Simulation summary

According to PBE+D3, a nanosheet of Bi4S3Se3 [C2/m] (1 layer thick) has an electron affinity (EA) of 5.14 eV.
At the PBEsol level, the (010) surface plane of zirconia (ZrO2) [Pnma] (6.0 Å thick layer) shows a mean nearest-neighbour (NN) spacing of 1.946 Å, a height difference between the highest and lowest nuclei in the film of 5.274 Å and a shortest interatomic distance of 1.942 Å.
According to LDA, Ca4SiI2Br2 [P-42m] has a volume of 36.0 Å³/atom.
At the WC level, the (010) surface plane of TaNbP2 [Pc] (4.7 Å thick layer) (remark: doubtful: it includes the strain energy of another functional's geometry) shows a specific surface energy of 2.34 J m⁻².
According to PBEsol, PbSnSSe [R3m] has an elastic stiffness constant C44 of 51.26 GPa, a ν_H of 0.263, a polycrystalline longitudinal sound velocity of 3.788 km/s, an isotropic aggregate V_S of 2.148 km/s and a Θ_D (elastic) of 240.5 K.
At the PBEsol level, a (100)-oriented slab of MnCoF4 (~10 Å slab cut parallel to {110} of the tetragonal parent structure, with H occupying the outermost F sites) shows a near-Fermi-level density of states (DOS, window half-width ≈ 0.2 eV) of 0.475 states/eV per atom, a spin polarization near E_F of -67.56 % and a largest local magnetic moment (spin contribution) of 4.152 μB.
At the PBEsol level, a boron atom occupying a tin lattice site in zinc-blende SnGe (substituted fraction x = 1/16) shows a cell length a of 6.025 Å, an average of the 4 shortest interatomic distances from the doping site of 2.145 Å and a change in average atomic volume of -4.628 %.
At the r2SCAN level, the (110) surface plane of thortveitite-type magnesium pyroarsenate (10.4 Å thick layer) shows an electron affinity (EA) of 3.71 eV.
At the PBE level, the (10-10) surface plane of alpha-sodium disulfide (11.1 Å thick layer) shows a specific surface energy of 0.43 J m⁻².
According to PBE, SnSiO4 [I41/amd] has a volume of 11.2 Å³/atom.
At the PBE+D3(BJ) level, a bismuth atom occupying a selenium lattice site (site 1 of 3) in WMoSe3Te [P3m1] (substituted fraction x = 1/12) shows a cell length a of 3.342 Å, a unit cell dimension c of 13.12 Å, an average of the 3 shortest interatomic distances from the doping site of 2.866 Å and a change in average atomic volume of 1.471 %.
According to PBE, Sr4SeS3 [Pm-3m] has a bulk modulus B of 47 GPa.
According to PBE+D3, InAlS3 [R-3] has a directionally averaged hole effective mass (harmonic mean) of 0.726 mₑ.
At the PBE level, Ni2GeSi [P21/m] shows a cell length a of 5.294 Å, a unit cell dimension b of 3.403 Å, a unit cell dimension c of 5.766 Å, a crystallographic density D_x of 6.973 g cm⁻³, a mean nearest-neighbour (NN) spacing of 2.317 Å and a ∠(a, c) of the conventional cell of 90.06 deg.
According to PBE+D3(BJ), a nanosheet of SnGeS2Se2 [Cm] (2 layers thick) has an IP of 5.80 eV.
At the PBE level, the (010) surface plane of PtNiGeSi [P21/m] (3.6 Å thick layer) shows a near-Fermi-level density of states (DOS, window half-width ≈ 0.2 eV) of 0.368 states/eV per atom.
At the PBEsol level, the (111) surface of fluorite-type CoSi2 [Fm-3m] (6.2 Å film) shows a near-Fermi-level density of states (DOS, window half-width ≈ 0.2 eV) of 0.567 states/eV per atom.
At the PBE level, the (001) surface plane of Cu2As [P4/nmm] (11.9 Å thick layer) shows a workfunction of 4.85 eV.
At the PBEsol level, a neutral tin-on-selenium antisite defect in TiSn3S4Se4 [C2/m] (24-atom simulation cell, with respect to the elemental phases) shows a formation enthalpy of 0.05 eV.
According to optB88-vdW, B substituting for N in Ta3CN2 [R32] (1 in 8) has a near-Fermi-level density of states (DOS, window half-width ≈ 0.4 eV) of 0.533 states/eV per atom.
At the r2SCAN level, the neutral germanium self-interstitial in PbGeSi14 [P-42m] (calculated in a cell of 32 atoms) shows a computed occupied-unoccupied gap of 0.166 eV.
According to r2SCAN, the (10-10) surface plane of zinc oxide (ZnO) (11.2 Å thick layer) (remark: doubtful: it includes the strain energy of another functional's geometry) has a specific surface energy of 1.13 J m⁻².
According to PBEsol, the (100) surface plane of PtNi6 [C2/m] (14.9 Å thick layer) has a total magnetic moment per atom of 0.59 Bohr magnetons per atom.
According to LDA, cubic calcium titanate [Pm-3m] has a bulk modulus B of 206 GPa. In the lab, CaTiO3 (Pnma) shows a bulk modulus of 176 GPa.